Calculated properties

MgNbOsGa (space group F4̄3m, cubic), Sc-on-Mg substitution, 1 in 8 by PBEsol (remark: doubtful) -> net spin magnetization integrated over the cell 0.483 Bohr magnetons, highest spin moment of any atom 0.121 Bohr magnetons
Sr2CoO2Br2 (space group I4/mmm), P substituting for O, 1 in 10 by HISS -> net spin magnetization integrated over the cell 14 Bohr magnetons, highest spin moment of any atom 2.641 Bohr magnetons
SnZrCl₆ (space group R3̄, rhombohedral), Al-on-Sn substitution, 1 in 4 by PBEsol (remark: doubtful) -> net spin magnetization integrated over the cell 0.500 Bohr magnetons, highest spin moment of any atom 0.082 Bohr magnetons
SrCaZnPAs (space group Cmc2₁, orthorhombic), neutral Zn antisite on the P site, 30-atom cell by PBEsol -> net spin magnetization integrated over the cell 1 Bohr magnetons
MnTa₂F₁₂, neutral F vacancy (site 6 of 6) in a sheet, 30-atom cell by r²SCAN -> net spin magnetization integrated over the cell 11 Bohr magnetons, highest spin moment of any atom 4.417 Bohr magnetons
Ag₃VSe₄ (space group P4̄3m, cubic), neutral native Ag interstitial, 32-atom cell by mBEEF -> net spin magnetization integrated over the cell 1 Bohr magnetons, highest spin moment of any atom 0.634 Bohr magnetons
MnCo₂Sn (space group Fm3̄m, cubic), Bi-on-Sn substitution, 1 in 8 by PBEsol (remark: doubtful) -> net spin magnetization integrated over the cell 41.07 Bohr magnetons
monoclinic lanthanum orthotantalate, C-on-O substitution (site 3 of 4), 6.25% C by mBJ -> net spin magnetization integrated over the cell 2 Bohr magnetons, highest spin moment of any atom 0.770 Bohr magnetons